Calculated properties

DFT (r2SCAN) gives a Ga atom (bonded to 4 O; 2.41 Å from the defect) at interstitial H (charge -1; as a hydroxyl; nearest metals Ga at 2.4 Å, Zn at 2.5 Å, Ga at 2.6 Å, Zn at 2.6 Å and Zn at 3.0 Å) in amorphous InGaZnO4 of low density (5.24 g/cm³) (remark: not checked against measurements; a learned potential made the glass; metals trap two of the electrons, and in HSE06 such forms are almost never as stable as charge +1; includes a lasting rearrangement of the glass; without the cell's charged background, about 0.2 eV higher per unit of positive charge; with the core hole its sign may differ) an initial-state Ga 1s binding-energy shift (relative to its element's mean in the defect-free film) of 0.11 eV and an initial-state Ga 1s binding-energy shift (relative to the same atom without the defect) of 0.19 eV.